Computed values

Hf2CdSrO6 (Fm-3m, no. 225) was studied in DFT-PBEsol, where its V/N equals 13.5 Å3/atom. Within DFT (r2SCAN), PdAu4Ag (P-6m2, no. 187) (pressurized to 6 GPa) (remark: doubtful) is found to have a D(E) averaged from about 0.2 eV below to about 0.2 eV above EF of 0.304 states/eV per atom. Within SevenNet-0 (machine-learned potential), Ta3RuO8 (R-3, no. 148) is found to have an E_form of -2.24 eV/atom. Within PET-OMAD-S+D3(BJ) (machine-learned potential), ordered Sn0.2Si0.8C (R3m, no. 160) is found to have a second-order elastic constant C44 of 116.9 GPa.